First-principles data

threefold vacancy beside Mg in HfO2 at Δμ(O) = −4.5 eV / hybrid DFT (HSE06) (remark: Fermi level 2 eV below the conduction edge) / ΔE_f: 2.04 eV
complex of four-coordinated F with neighboring Ge and Mg atoms in ZrO2 under Δμ(O) = −3 eV conditions / VASP (HSE06 single points, Freysoldt) (remark: Fermi level 2 eV below the conduction edge) / ΔE_f: 1.62 eV